MACE-MPA-0 (machine-learned potential) predicts that InBAsP (I2_12_12_1) has a formation energy of 0.07 eV/atom.
r2SCANh predicts that a neutral As vacancy defect in GaAlPAs (Pmm2) (32-atom supercell) (remark: doubtful: the moment doesn't fit the electron count, so bands are partly filled on this k-mesh) has a calculated widest gap near the Fermi level of 0.333 eV, a calculated gap between filled and empty levels of 0.000 eV, a net spin moment of the cell of 0.749 μB and a largest spin moment on one atom of 0.063 μB.
LAK predicts that magnesium chloride (MgCl2) (Pna2_1) has an electron effective mass of 0.44 m_e.
PBE predicts that a neutral Pd vacancy defect in C15 Laves phase BaPd2 (Fd-3m) (24-atom supercell, Pd-rich conditions) (remark: doubtful: it includes the strain energy of another functional's geometry) has a formation energy of 1.50 eV.
PBE+D3 predicts that copper gallium sulfide (CuGaS2) (Pmn2_1) has a density of states within about 0.2 eV of the Fermi level of 0.034 states/eV per atom.
r2SCAN gives the (11-20) surface of rhombohedral BiAlO3 (R3c) (10.7 Å film) an electron affinity of 3.50 eV.
PBE predicts that the (11-20) surface of hexagonal WO3 (P6/mmm) (4.9 Å film) (remark: doubtful: it includes the strain energy of another functional's geometry) has a surface energy of 1.88 J/m2.
PBE+D3 gives a (001)-oriented Al4GeO8 surface (C2/m) (15.2-Å-thick slab) an electron affinity of 4.53 eV.
PBE predicts that the (0001) surface of Pt2Si3 (P63/mmc) (18.0 Å film) has a density of states within about 0.2 eV of the Fermi level of 0.315 states/eV per atom.
PBE gives a neutral interstitial Li atom in WMoSe2Te2 (P-6m2) (24-atom supercell, elemental reference states) (remark: doubtful: it includes the strain energy of another functional's geometry) a formation energy of 0.03 eV.
r2SCAN gives a neutral N vacancy (site 2 of 4) in ScAl5N6 (R3) (24-atom cell) a mean outward shift of the defect site's first shell of neighbours of -0.029 Å and a largest shift of a host atom of 0.141 Å.
PBE gives a (11-20)-oriented MgCdTe2 surface (R3m) (13.9-Å-thick slab) an ionization potential of 5.54 eV.
MACE-MPA-0 (machine-learned potential) predicts that Si4Ge2CSn (Cm) has a formation energy of 0.26 eV/atom.
PBEsol predicts that a (100)-oriented FePd2Ni4 surface (C2/m) (8.5-Å-thick slab) has a density of states within about 0.2 eV of the Fermi level of 1.349 states/eV per atom, a spin polarisation near the Fermi level of -75.65 % and a largest spin moment on one atom of 2.965 μB.
r2SCAN predicts that a (010)-oriented HfTaNbC3 surface (Imm2) (9.0-Å-thick slab) has a work function of 3.41 eV.
r2SCANh predicts that As substituting for Sb (next to 2 Ga and 2 In) in InGaSb2 (P1) (1 in 18) has a calculated widest gap near the Fermi level of 0.715 eV and a calculated gap between filled and empty levels of 0.715 eV. In the lab, undoped Ga0.5In0.5Sb (alloy, F-43m) shows a band gap of 0.34 eV.